Q: What does transition-state theory on ωB97M-V//r2SCAN+rVV10 give for the reaction O-H* + MoO2Cl2 → O-MoO2Cl* + HCl at a full inhibitor layer of trimethoxy(phenyl)silane (bound by SiPh(OMe)3 + H* → SiC8H11O2* + CH4O; 2.1 per nm²) on amorphous SiO2 with 4.1 OH per nm² (1.45 nm² cell, gas at 10 Pa) (remark: not checked against measurements; one patch of a glass that a learned potential made; the slab has a lower form; with estimated vibrations)?
A: The log10(net TOF / s⁻¹) at 250 °C, without competing reactions is 1.6, the log10(net TOF / s⁻¹) at 400 °C, without competing reactions is 1.0 and the log10(net TOF / s⁻¹) at 550 °C, without competing reactions is 0.7.